gaseous W(C6H6)(CO)2, name: (benzene)dicarbonyltungsten by PBE0-D3(BJ)//ωB97X-D3(BJ) -> relative electronic energy of the triplet (singlet = 0) 0.22 eV